Computed values

Crystal, Case, Functional, Remark, "ΔE_B(O 1s, initial state) with respect to the pristine-film O average [eV]", Initial-state O 1s core-level shift (CLS) from the same atom's binding energy in the pristine structure [eV]
InGaZnO4 in the amorphous phase, "O atom (bonded to 1 In, 2 Ga and 1 Zn; 3.84 Å from the defect) at an O vacancy (charge +2; the missing O was bonded to 1 In, 1 Ga and 1 Zn; nearest metals In at 2.1 Å, Ga at 2.3 Å, Zn at 2.4 Å, In at 3.0 Å and In at 3.4 Å)", DFT-r2SCAN, "not checked against measurements; a learned potential made the glass; without the cell's charged background, about 0.2 eV higher per unit of positive charge; with the core hole its sign may differ", 0.18, -0.01